Computed values

Se1 Sn5 Te4 in C2/m / DFT-PBE / ⟨dNN⟩ (Sn site, 6-fold coordination) 3.171 Å
SnPtSe4 in P2/m / PBE+D3(BJ) / ⟨dNN⟩ (Sn site, 6-fold coordination) 2.716 Å